| crystal | system | theory | remark | ε(+2/0) − E_VBM (monoclinic HfO2) [eV] |
|---|---|---|---|---|
| O vacancy with 2 N in place of 2 O beside it near the interface of monoclinic HfO2(001) on amorphous SiO2 | 0.7 Å into the monoclinic HfO2 from interface 1 | r²SCAN | one site in one model; a nearby site is lower; a lower state of another sort isn't counted; the same calculation in HSE06 missed its lab check | 1.35 |